Computed values

Task: estimate the SevenNet-0 (machine-learned potential) result for Sb2SeTe2 [#8] (remark: doubtful: it includes the strain energy of another functional's geometry).
Answer: energy of formation -0.12 eV per atom

Task: estimate the GGA-PBEsol result for InAlO3 [#194].
Answer: energy of formation -2.38 eV per atom